{"formula": "WS2 (tungsten disulphide)", "case": "sheet", "xc": "HSE06@PBE", "computed direct band gap [eV]": 2.493}